First-principles data

Within PET-OMat-S (machine-learned potential), Ti₆Nb₃FeIr₂ in Cmmm, orthorhombic is found to have a minimum optical phonon frequency ω_min at the Γ point (imaginary modes negative) of 99.47 cm-1. Zn₄S₂SeTe in P3m1, trigonal (+1% uniaxial strain along [0001]) was studied in r2SCAN, where its electron effective mass equals 0.16 mₑ. Ta₇Mo in P4/mmm, tetragonal (+2% biaxial strain in the (001) plane, other dimensions held) was studied in PBEsol (remark: doubtful), where its E(ε) − E(0) equals 19.39 meV per atom. Within r2SCAN, Li₂Sn₃SiTe₆ in C2/m, monoclinic is found to have a mean atomic volume of 28 Å^3/atom.